At the transition-state theory on rev-vdW-DF2//r²SCAN+rVV10 (no better than guessing on published processes) level, the initial uptake of bis(ethylbenzene)molybdenum after the inhibitor 3-hexyne (100 Pa; a full layer wherever it stays) on pristine Mo(110) compared with an amorphous Si3N4 surface carrying 4.3 NH2 and 4.3 NH groups per nm² (precursor partial pressure 10 Pa) (remark: this method missed its lab check on sticking probabilities; first steps on ideal surfaces, not a film's selectivity; one patch of a glass that a learned potential made; the slab has a lower form; this approach missed its lab check on selectivity; uptake on Mo(110) is rough; uptake on Si3N4 is rough) shows a log10 of the uptake rate on Mo(110) over that on Si3N4 (150 °C) of -1.8, a log10 of the uptake rate on Mo(110) over that on Si3N4 (250 °C) of -1.3 and a log10 of the uptake rate on Mo(110) over that on Si3N4 (350 °C) of -0.9.